* tetragonal Al5RhZr (space group P4/mmm, tetragonal): AM05 D(E) averaged from about 0.2 eV below to about 0.2 eV above E_F 0.325 states/eV per atom
* tetragonal MgLi2SiTe4 (space group I-4, tetragonal): HSE06 theoretical band gap 2.60 eV
* rhombohedral C6H18B3Cl6N3Si3 (space group R3c, rhombohedral): SevenNet-0+D3(BJ) (machine-learned potential) formation enthalpy -0.66 eV per atom
* cubic perovskite potassium metaniobate, -1% uniaxial strain along [001]: HSE06 ρ_calc 4.772 g/cm^3, average nearest-neighbor distance ⟨d_NN⟩ 2.146 Å, shortest O nearest-neighbour distance 1.970 Å, maximum first-shell bond length around oxygen 1.993 Å, mean transverse normal strain 0.169 %; vs experimental value: unstrained KNbO3 (cubic perovskite, Pm-3m): density 4.634 g/cm³ (calculated from crystal structure)
* rhombohedral MgSiCl6 (space group R-3, rhombohedral): PET-MAD-S 1.6 (machine-learned potential) formation enthalpy -1.45 eV per atom
* rhombohedral Sn3HfS7Se (space group R3m, rhombohedral), -2.4% biaxial strain in the (0001) plane: PBEsol theoretical lowest direct bandgap 0.414 eV
* orthorhombic BiIn2SbO8 (space group Immm, orthorhombic): MS1 theoretical band gap 0.00 eV
* rhombohedral AlBiO3 (space group R3c, rhombohedral), +1% biaxial strain in the (10-10) plane: MACE-MPA-0 (machine-learned potential) elastic strain energy 1.349 meV/atom, average in-plane stress (σ_xx + σ_yy)/2 (tensile > 0) 1.818 GPa
* trigonal ZnMgS2 (space group P3m1, trigonal): HSE06 formation enthalpy -1.23 eV per atom
* tetragonal CoCr8 (space group I4/mmm, tetragonal), +4.5% biaxial strain in the (001) plane: r²SCAN (remark: doubtful) theoretical band gap 0.00 eV
* monoclinic Cu6Co (space group C2/m, monoclinic): vdW-DF magnetic moment per atom 0.19 μB per atom
* cubic BaKP (space group F-43m, cubic): AM05 m_h* (harmonic average over directions) 1.272 mₑ